Simulation summary

| Crystal | Functional | Sn-H distance (new bond in the first product) [Å] | Sn-H Mayer bond order (new bond in the first product) | Hirshfeld charge on the Sn in the first product [e] | Al-Cl distance (new bond in the second product) [Å] | Al-Cl Mayer bond order (new bond in the second product) | Hirshfeld charge on the Al in the second product [e] |
|---|---|---|---|---|---|---|---|
| gas-phase ligand-exchange reaction SnH2Cl2 + AlH3 → SnH3Cl + AlH2Cl | ωB97X-D3(BJ) | 1.70 | 0.94 | 0.45 | 2.10 | 1.18 | 0.52 |